DFT results

According to DFT-PBEsol, Ti$_3$Cu$_2$ (space group #139) (using the Zr$_3$Cu$_2$ cell parameters) (remark: without LO-TO splitting) has a highest zone-center phonon frequency of 177 cm-1.
At the DFT-r2SCAN level, Cs2SrCaH6 (space group Fm-3m) (remark: without LO-TO splitting) shows a highest zone-center phonon frequency of 1251 cm-1.
At the DFT-r2SCAN level, GaAl$_2$BAs$_4$ (space group #25) (remark: without LO-TO splitting) shows a highest zone-center phonon frequency of 583 cm-1.
According to DFT-r2SCAN, Li$_2$SiTe$_3$ (space group #9) (remark: without LO-TO splitting) has a highest zone-center phonon frequency of 397 cm-1.
At the DFT-HSE06 level, YRh$_3$Ga$_2$ (space group #191) (remark: without LO-TO splitting) shows a highest zone-center phonon frequency of 304 cm-1.
According to DFT-r2SCAN, TiTe$_4$ (space group #124) (remark: without LO-TO splitting) has a highest zone-center phonon frequency of 241 cm-1.
According to DFT-PBEsol, CaPdCu$_2$ (space group #160) (remark: without LO-TO splitting) has a highest zone-center phonon frequency of 243 cm-1.
At the DFT-r2SCAN level, Sc$_2$YAl$_2$N$_5$ (space group #160) (remark: without LO-TO splitting) shows a highest zone-center phonon frequency of 720 cm-1.